CoGaLa2O6 (R-3); DFT-HSE06; calculated Eg 3.71 eV
InPSr (Pnma); DFT-HSE06; calculated Eg 0.00 eV
(AsSF3)(NSF3)15 (Cm); HSE06+D3; calculated Eg 4.45 eV
In15LaSe16Te8 (P1), treated as non-magnetic; HSEsol; calculated Eg 2.09 eV
LuBi3O6 (R-3); DFT-HSE06; calculated Eg 3.41 eV
PbMg7Zn16S24 (Pm); r2SCANh; calculated Eg 2.96 eV
AgLa3N (Pnma); DFT-HSE06; calculated Eg 0.00 eV
Cu11Er2Ga6 (R-3m); DFT-r2SCAN (remark: 4f levels left out); calculated Eg 0.00 eV
MgZrO3 (P21/c); DFT-HSE06; calculated Eg 5.86 eV
K2Se3Sn2 (I2_13); DFT-HSE06; calculated Eg 1.44 eV
AgMg31O32 (P4/mmm); r2SCAN0; calculated Eg 2.91 eV
Ag3Ga20KS32 (I-42m); DFT-HSE06; calculated Eg 2.39 eV
SrErAgSe3 (Cmcm); DFT-HSE06 (remark: 4f levels left out); calculated Eg 2.16 eV
rhodium diarsenide (P2_1/c); r2SCANh; calculated Eg 0.81 eV; vs expt.: optical gap 1.15 eV (300 K, direct)
ClMgO2Sb (P2_1/m); DFT-r2SCAN; calculated Eg 3.71 eV
Ca2Ga2O5 (Ima2); r2SCAN+rVV10; calculated Eg 2.99 eV
Sc5Si2Sb2 (Cmce); DFT-r2SCAN; calculated Eg 0.00 eV
Mg3Al4Rh(HPO4)4(PO4)4·8H2O (P1); DFT-HSE06; calculated Eg 3.49 eV
ClHoO3Te (Pnma); DFT-HSE06 (remark: 4f levels left out); calculated Eg 5.16 eV
rutile titanium(IV) oxide (P4_2/mnm); DD-r2SCANH; calculated Eg 3.52 eV; vs expt.: band gap 3.0 eV (rutile, direct)
ZnC2O4·2H2O (C2/c); DFT-HSE06; calculated Eg 5.06 eV
antimony oxysulfide (P4/nmm); HSE06+D3; calculated Eg 0.40 eV
Bi8Ni8Pr7Sc (F-43m); DFT-HSE06 (remark: 4f levels left out); calculated Eg 0.35 eV
CaCO3 (P-1); DD-RSH-CAM; calculated Eg 9.79 eV